Computed values

compound	space group	system	method	electronic density of states near the Fermi level (within about 0.2 eV) [states/eV per atom]
Co3Zn2Ge2	R-3m	(0001) surface, 12.9 Å film	TASK	0.546